Computed values

formula; space group; method; density of states within about 0.2 eV of the Fermi level [states/eV per atom]
CaLaLi4Ge4; #12; GGA-PBE; 0.308